First-principles data

compound, system, theory, remark, result
neutral loss of NH2 on electron ionization of gaseous SiCl(NH2) (products: SiCl⁺ + NH2 + 2 e⁻), -, ωB97M-V//ωB97X-D3(BJ), not checked against measurements, thermochemical onset at 0 K 11.69 eV
reaction HF* + O* → OH* + F* on Cu(111), -, harmonic transition-state theory on optB88-vdW//rev-vdW-DF2, the same calculation in rev-vdW-DF2 missed its lab check on barriers, "lg(k_rev/s⁻¹) at 300 °C, site-normalised, unit coverages 7.9"
anatase-phase TiO2 with 1 Bi substituted for Ti and 1 H inserted interstitially in a cell of 8 formula units, "minimum-energy configuration among those examined, at zero applied stress", DFT (PBEsol), the same calculation in r2SCAN+rVV10 missed its lab check; these methods wrongly put other TiO2 phases below rutile, ΔE_tot w.r.t. the rutile-type phase -47.5 meV per formula unit
Zn_Ni defect 0.2 Å beneath the Al/Ni-terminated (110) surface of NiAl, -, BEEF-vdW on rescaled rev-vdW-DF2 geometries, the same calculation in rev-vdW-DF2 missed its lab check on pure metals, incorporation energy of Zn in place of Ni with respect to crystalline Zn and ferromagnetic crystalline Ni 0.43 eV; segregation energy E_seg with respect to the same type of site at a depth of 4.2 Å (negative if this site is favoured) -1.12 eV
amorphous oxide of In and Ga in the atomic ratio 1:1, "O atom (bonded to 1 In and 2 Ga; 2.69 Å from the defect) at an O vacancy holding one H (charge +1; as H on metal; the missing O was bonded to 3 In; nearest metals In at 2.0 Å, In at 2.1 Å, In at 2.5 Å, Ga at 3.2 Å and In at 3.5 Å)", LAK on r2SCAN geometries, such values missed their lab check; a learned potential made the glass, NQCC C_Q for ¹⁷O 6.04 MHz
a free-standing (101) film of 8 cation layers cut from polar orthorhombic (Pca21) ZrO2, "polar axis c, with 2 × (O replaced by 2 F) on each face per 37 Å² cell", r2SCAN+rVV10, not checked against measurements; it may have no barrier to the lower form; only metastable, mean cation q_Bader (cation layer 1 from the +P face) 2.70 e; mean cation q_Bader (cation layer 2 from the +P face) 2.71 e; mean cation q_Bader (cation layer 3 from the +P face) 2.69 e; mean cation q_Bader (cation layer 4 from the +P face) 2.68 e; mean cation q_Bader (cation layer 5 from the +P face) 2.69 e; mean cation q_Bader (cation layer 6 from the +P face) 2.67 e
(100)-oriented orthorhombic HfO2 on amorphous Al2O3, Al atom (bonded to 4 O at 1.75 to 1.77 Å; 3.8 Å into the amorphous Al2O3 from the interface) in a stack, hybrid DFT (HSE06), one small model of the interface, IAO-derived net atomic charge q(Al) in the ground state 1.37 e
adsorbate-free W(110), "surface W atom (bonded to 10 W, and to 2 C and Hf of the adsorbate; 0.1 Å above the adsorbate-free surface's top heavy atom) beside reacted HfCp2Me2 (split into C10H10Hf (on W) and 2 × CH3 (on W)), coverage 0.88 × 10¹⁴ cm⁻²", r2SCAN+rVV10, other products may be lower, min. W-W bond distance 2.72 angstrom; largest bond length d(W–W) 3.24 angstrom; interatomic distance of the W-C bond (substrate to adsorbate) 2.32 angstrom; interatomic distance of the W-Hf bond (substrate to adsorbate) 3.11 angstrom
the reaction acac* → CH3C(CH)O* + CH3CO* on Al/Co-terminated CoAl(110), acac: acetylacetonate, rev-vdW-DF2, this method missed its lab check, Ea from the adsorbed reactant 0.64 eV
the reaction SiH3OC(CH3)(CHC(CH3)(O))* → SiH2OC(CH3)(CHC(CH3)(O))* + H* on Sc/Si-terminated ScSi(010) (axes c < a < b), -, harmonic transition-state theory on RPBE//rev-vdW-DF2, "the program warned about an electronic state; a lower, chelated state may have been missed; it probably has a faster way to split", log10 k_fwd (s⁻¹) at 200 °C 8.8; log10 k_fwd (s⁻¹) at 300 °C 9.6; log10 k_fwd (s⁻¹) at 400 °C 10.2
clean (110) surface of RuAl, "surface Al atom (bonded to 6 Ru and 2 Al, and to F of the adsorbate; level with the adsorbate-free surface's top heavy atom; one of 2 alike) beside reacted NF3 (split into N (on Al and Ru) and 3 × F (on Al and Ru)), coverage 1.00 × 10¹⁴ cm⁻²", r2SCAN ΔSCF on r2SCAN+rVV10 geometries, "its lab check passed, but had no case like this; its calibration, in a metal, may not carry over; other products may be lower", "Al 2p3/2 BE (vs. EF, one-point calibration to experiment) 72.27 eV"
"Si(100)-(2×1) with 0.5 ML NH2 and 0.5 ML H (one of each on every dimer, NH2 all on one side of the row)", "band of the rock of NH2 bonded to Hf and Si (one mode per cell) at the reacting site after the step N-H* + HfCl4 → N-HfCl3* + HCl, cell covering 1.2 square nanometres", DFT (PBEsol), not checked against measurements; the product may have lower forms, IR intensity per cell from the dynamic dipole normal to the surface 0.2 km/mol